Computed values

AgCu5Ni2 [No. 12], +1% biaxial strain in the (010) plane by HISS => DOS near EF (about ±0.2 eV) 0.214 states/eV per atom, degree of spin polarisation around EF -9.65 %, max. atomic spin moment ms 0.958 μ_B
CsFe2Bi2 [I4/mmm] by r2SCAN+SOC => DOS near EF (about ±0.2 eV) 0.445 states/eV per atom, max. atomic spin moment ms 2.714 μ_B, maximum magnitude of the site-projected orbital moment 0.087 μ_B
CoMn3Si2V2 [No. 160] by SG4 (remark: doubtful: the average over energy may be far from the value at the Fermi level itself, and can even change the other way) => DOS near EF (about ±0.2 eV) 0.362 states/eV per atom
Hf2Ni4ZnGa [P-3m1], +1.6% uniaxial strain along [1-100], other dimensions held by mBEEF => DOS near EF (about ±0.2 eV) 0.620 states/eV per atom